According to r2SCAN, La4Ag2N in C2/m has an E_form of -0.6 eV per atom.
According to r2SCAN, BaSrAm2O6 in P2_1/m has an E_form of -3.1 eV per atom.